1. FrCs3Br4 in #65, -2.25% equibiaxial strain in (010): DFT-r2SCAN longest Fr bond length in the first coordination shell 3.729 Å, strain along the (010) plane normal 0.558 %